Computed values

At the vdW-DF2 level, the (110) surface of TiCo2Si (Fm-3m) (4.0 Å film) shows a work function of 4.37 eV.

At the HSE06 level, the (100) surface of CaMnRuGe2 (I-4m2) (8.0 Å film) shows a work function of 3.99 eV.

At the r2SCAN+rVV10 level, a (001)-oriented surface of Sn4AuNi (P2_1/c) (film 6.6 angstroms in thickness) shows a work function of 4.44 eV.

At the r2SCAN level, a (11-20) film of Y2PtTe (about 10 Å thick (on the ordered crystal's own axes), with Ir for the outermost Pt) shows a work function of 3.52 eV.

According to BEEF-vdW, the (110) surface of Sc4Rh3Cu (P4/mmm) (11.2 Å film) has a work function of 4.00 eV.

According to AM05, a (110)-oriented surface of NiPt4Co (P4/mmm) (film 5.7 angstroms in thickness) has a work function of 5.25 eV.

At the LDA level, a (010)-oriented surface of double perovskite ReFeCa2O6 (film 8.3 angstroms in thickness) (remark: doubtful) shows a work function of 4.26 eV.

At the r2SCAN level, a (010)-oriented surface of NiCoRu (Pmm2) (film 5.3 angstroms in thickness) (remark: doubtful) shows a work function of 4.66 eV.

According to PBEsol, the (0001) surface of Ca2Pd6Si (R-3m) (15.1 Å film) has a work function of 4.56 eV.

According to HSE06, a (11-20)-oriented surface of Cu2Ni3Ru (P3m1) (film 5.1 angstroms in thickness) (remark: doubtful) has a work function of 4.23 eV.

According to PBEsol, a (11-20)-oriented surface of CuSe2 (P6_3/mmc) (film 9.5 angstroms in thickness) has a work function of 5.13 eV.

According to r2SCAN, a (110)-oriented surface of ZnCuHf4 (P4/mmm) (film 8.9 angstroms in thickness) has a work function of 4.17 eV.

According to PBEsol, the (010) surface of Sc6Sb3AsSe2 (C2/m) (17.7 Å film) has a work function of 3.79 eV.

At the PBEsol level, the (100) surface of NbW4 (C2/m) (13.0 Å film) shows a work function of 4.43 eV.

According to BEEF-vdW, a (101)-oriented surface of MoTa3 (P4/nmm) (film 9.4 angstroms in thickness) has a work function of 3.95 eV.

According to PBEsol, a (010)-oriented surface of Sn3InIr2Ca2 (Cm) (film 6.5 angstroms in thickness) has a work function of 3.91 eV.

At the r2SCAN level, a (010)-oriented surface of AlZnCu4 (C2/m) (film 3.5 angstroms in thickness) shows a work function of 4.47 eV.

According to vdW-DF-cx, a (110)-oriented surface of CuNi4 (I4/m) (film 11.7 angstroms in thickness) has a work function of 4.18 eV.

At the LDA level, the (010) surface of Ca2AgCu2 (C2/c) (11.1 Å film) shows a work function of 3.30 eV.

According to mBEEF, a (100)-oriented surface of Zn2Au4Ce (I4/mmm) (film 6.9 angstroms in thickness) has a work function of 4.60 eV.

According to PBEsol, a (110) film of CuRuYLa (approx. thickness 7 Å, Ni instead of the outermost Cu) has a work function of 3.28 eV.

At the PBEsol level, the (10-10) surface of RhNiP (P-62m) (20.4 Å film) shows a work function of 5.02 eV.

According to MS1, a (101) film of Mg4GaSn (about 11 Å thick ({111} on the underlying cubic axes), with Cd for the outermost Mg) has a work function of 4.28 eV.

At the LDA level, the (001) surface of RhPt2 (I41/amd) (17.4 Å film) shows a work function of 5.78 eV.

At the vdW-DF-cx level, a (100)-oriented surface of ZnPtHf (Cmcm) (film 4.3 angstroms in thickness) shows a work function of 4.07 eV.

At the PBEsol level, the (100) surface of Pt2Cu (Pnma) (7.6 Å film) shows a work function of 5.46 eV.

According to r2SCAN, a (100)-oriented surface of InTi5 (Cmmm) (film 8.2 angstroms in thickness) has a work function of 4.06 eV.

According to r2SCAN, the Nb_W defect in a sheet of MoWSSe3 (substituted fraction x = 1/6) (remark: doubtful) has a work function of 5.83 eV.

At the HISS level, the (110) surface of MgPt8 (I4/mmm) (17.6 Å film) shows a work function of 5.61 eV.

According to r2SCAN, a (100)-oriented surface of CuMoTi (P4/nmm) (film 6.2 angstroms in thickness) has a work function of 3.73 eV.

At the HSE06 level, a (10-10)-oriented surface of FeTaGe (P-62m) (film 21.4 angstroms in thickness) (remark: doubtful) shows a work function of 4.03 eV.

At the HSE06 level, the (110) surface of Pt3CuAl2 (P4/mmm) (6.0 Å film) shows a work function of 4.91 eV.